DFT results

LaZnAl (Ima2)
functional: DFT (r2SCAN)
reflectance (λ = 450 nm): 62 %
reflectance (λ = 550 nm): 58 %
reflectance (λ = 633 nm): 57 %
reflectance (λ = 650 nm): 57 %

Sr3Ag4In4 (Immm)
functional: DFT (r2SCAN)
reflectance (λ = 450 nm): 57 %
reflectance (λ = 550 nm): 60 %
reflectance (λ = 633 nm): 56 %
reflectance (λ = 650 nm): 57 %

Ir<sub>5</sub>Ru<sub>4</sub> (I4/mmm, tetragonal)
functional: DFT (r2SCAN)
reflectance (λ = 450 nm): 76 %
reflectance (λ = 550 nm): 75 %
reflectance (λ = 633 nm): 75 %
reflectance (λ = 650 nm): 76 %

gamma titanium aluminide
functional: DFT (r2SCAN)
reflectance (λ = 450 nm): 50 %
reflectance (λ = 550 nm): 50 %
reflectance (λ = 633 nm): 51 %
reflectance (λ = 650 nm): 52 %

ZrCaB<sub>4</sub> (P6/mmm, hexagonal)
functional: DFT (r2SCAN)
reflectance (λ = 450 nm): 41 %
reflectance (λ = 550 nm): 41 %
reflectance (λ = 633 nm): 33 %
reflectance (λ = 650 nm): 32 %

AgCuCa<sub>2</sub> (P2<sub>1</sub>/m, monoclinic)
functional: DFT (r2SCAN)
reflectance (λ = 450 nm): 60 %
reflectance (λ = 550 nm): 71 %
reflectance (λ = 633 nm): 67 %
reflectance (λ = 650 nm): 66 %

cubic Laves phase Pt<sub>2</sub>Pr
functional: DFT (r2SCAN)
reflectance (λ = 450 nm): 57 %
reflectance (λ = 550 nm): 62 %
reflectance (λ = 633 nm): 61 %
reflectance (λ = 650 nm): 61 %

In<sub>4</sub>IrNiSc<sub>2</sub> (Amm2, orthorhombic)
functional: DFT (r2SCAN)
reflectance (λ = 450 nm): 51 %
reflectance (λ = 550 nm): 51 %
reflectance (λ = 633 nm): 53 %
reflectance (λ = 650 nm): 54 %

AgPdYSi<sub>2</sub> (I-4m2, tetragonal)
functional: DFT (r2SCAN)
reflectance (λ = 450 nm): 41 %
reflectance (λ = 550 nm): 44 %
reflectance (λ = 633 nm): 51 %
reflectance (λ = 650 nm): 51 %

In<sub>6</sub>LaSr (Pmm2, orthorhombic)
functional: DFT (r2SCAN)
reflectance (λ = 450 nm): 63 %
reflectance (λ = 550 nm): 63 %
reflectance (λ = 633 nm): 63 %
reflectance (λ = 650 nm): 63 %

SnZn<sub>3</sub>Sr<sub>2</sub> (Fmmm, orthorhombic)
functional: DFT (r2SCAN)
reflectance (λ = 450 nm): 32 %
reflectance (λ = 550 nm): 59 %
reflectance (λ = 633 nm): 66 %
reflectance (λ = 650 nm): 66 %

FeNb<sub>2</sub>B<sub>2</sub> (Immm, orthorhombic)
functional: DFT (r2SCAN)
reflectance (λ = 450 nm): 47 %
reflectance (λ = 550 nm): 49 %
reflectance (λ = 633 nm): 52 %
reflectance (λ = 650 nm): 52 %

IrRh<sub>2</sub>Mg<sub>3</sub>Y<sub>3</sub> (P-62m, hexagonal)
functional: DFT (r2SCAN)
reflectance (λ = 450 nm): 54 %
reflectance (λ = 550 nm): 56 %
reflectance (λ = 633 nm): 59 %
reflectance (λ = 650 nm): 60 %

Sn<sub>2</sub>NiNb<sub>6</sub> (P-62m, hexagonal)
functional: DFT (r2SCAN)
reflectance (λ = 450 nm): 50 %
reflectance (λ = 550 nm): 55 %
reflectance (λ = 633 nm): 55 %
reflectance (λ = 650 nm): 55 %

BiZrHf (Pnma, orthorhombic)
functional: DFT (r2SCAN)
reflectance (λ = 450 nm): 46 %
reflectance (λ = 550 nm): 50 %
reflectance (λ = 633 nm): 50 %
reflectance (λ = 650 nm): 51 %

Sn<sub>2</sub>IrCa<sub>8</sub> (C2/m, monoclinic)
functional: DFT (r2SCAN)
reflectance (λ = 450 nm): 50 %
reflectance (λ = 550 nm): 48 %
reflectance (λ = 633 nm): 47 %
reflectance (λ = 650 nm): 47 %

Pt<sub>4</sub>SrBa<sub>2</sub>Sb<sub>3</sub> (P-4m2, tetragonal)
functional: r²SCAN+rVV10
reflectance (λ = 450 nm): 38 %
reflectance (λ = 550 nm): 43 %
reflectance (λ = 633 nm): 51 %
reflectance (λ = 650 nm): 52 %

SrCaGaAl (Amm2)
functional: DFT (r2SCAN)
reflectance (λ = 450 nm): 40 %
reflectance (λ = 550 nm): 48 %
reflectance (λ = 633 nm): 45 %
reflectance (λ = 650 nm): 47 %

La6SiP2Se3 (C2/m)
functional: r²SCAN+rVV10
reflectance (λ = 450 nm): 30 %
reflectance (λ = 550 nm): 24 %
reflectance (λ = 633 nm): 21 %
reflectance (λ = 650 nm): 22 %

ScW2 (Fd-3m)
functional: DFT (r2SCAN)
reflectance (λ = 450 nm): 60 %
reflectance (λ = 550 nm): 64 %
reflectance (λ = 633 nm): 57 %
reflectance (λ = 650 nm): 56 %

IrRuSrP<sub>2</sub> (I-4m2, tetragonal)
functional: DFT (r2SCAN)
reflectance (λ = 450 nm): 36 %
reflectance (λ = 550 nm): 42 %
reflectance (λ = 633 nm): 46 %
reflectance (λ = 650 nm): 48 %

Zn<sub>8</sub>Pd (I4/mmm, tetragonal)
functional: DFT (r2SCAN)
reflectance (λ = 450 nm): 73 %
reflectance (λ = 550 nm): 76 %
reflectance (λ = 633 nm): 77 %
reflectance (λ = 650 nm): 78 %

Ba<sub>2</sub>Zn<sub>4</sub>Ge<sub>3</sub>Bi (P-4m2, tetragonal)
functional: DFT (r2SCAN)
reflectance (λ = 450 nm): 57 %
reflectance (λ = 550 nm): 52 %
reflectance (λ = 633 nm): 50 %
reflectance (λ = 650 nm): 49 %

Sc<sub>3</sub>ZnN<sub>2</sub> (P6<sub>3</sub>/mmc, hexagonal)
functional: DFT (r2SCAN)
reflectance (λ = 450 nm): 30 %
reflectance (λ = 550 nm): 25 %
reflectance (λ = 633 nm): 49 %
reflectance (λ = 650 nm): 53 %

Pt<sub>3</sub>Pd<sub>3</sub>Y<sub>2</sub> (Pmmm, orthorhombic)
functional: DFT (r2SCAN)
reflectance (λ = 450 nm): 59 %
reflectance (λ = 550 nm): 55 %
reflectance (λ = 633 nm): 49 %
reflectance (λ = 650 nm): 48 %

GaZnAu<sub>6</sub>Ba<sub>2</sub> (R-3m, rhombohedral)
functional: DFT (r2SCAN)
reflectance (λ = 450 nm): 58 %
reflectance (λ = 550 nm): 55 %
reflectance (λ = 633 nm): 57 %
reflectance (λ = 650 nm): 58 %

AlCuPd<sub>6</sub> (P4/mmm, tetragonal)
functional: DFT (r2SCAN)
reflectance (λ = 450 nm): 58 %
reflectance (λ = 550 nm): 65 %
reflectance (λ = 633 nm): 66 %
reflectance (λ = 650 nm): 66 %

Ta7Nb5 (Immm)
functional: DFT (r2SCAN)
reflectance (λ = 450 nm): 47 %
reflectance (λ = 550 nm): 42 %
reflectance (λ = 633 nm): 49 %
reflectance (λ = 650 nm): 54 %

MnHoGe (Pnma, orthorhombic)
functional: DFT (r2SCAN)
reflectance (λ = 450 nm): 47 %
reflectance (λ = 550 nm): 44 %
reflectance (λ = 633 nm): 43 %
reflectance (λ = 650 nm): 45 %

Zn<sub>17</sub>Nd<sub>2</sub> (R-3m, rhombohedral)
functional: DFT (r2SCAN)
reflectance (λ = 450 nm): 67 %
reflectance (λ = 550 nm): 59 %
reflectance (λ = 633 nm): 59 %
reflectance (λ = 650 nm): 59 %

GaRh<sub>6</sub>Mg<sub>5</sub> (Immm, orthorhombic)
functional: DFT (r2SCAN)
reflectance (λ = 450 nm): 50 %
reflectance (λ = 550 nm): 52 %
reflectance (λ = 633 nm): 55 %
reflectance (λ = 650 nm): 55 %

Ag2Au6Sn (C2/m)
functional: DFT (r2SCAN)
reflectance (λ = 450 nm): 58 %
reflectance (λ = 550 nm): 75 %
reflectance (λ = 633 nm): 78 %
reflectance (λ = 650 nm): 78 %